Computed values

Formula & Space group & Case & Theory & E_m (N_i, lowest-barrier path) [eV] \\
\hline
tetragonal Y2ScSi2 & P4/mbm, No. 127 & ion: N, by: interstitial, directions: 1 & r²SCAN (on a learned potential's structures, which DFT didn't relax again where its forces were small, with any size correction from that potential's own relaxations) & 2.61 \\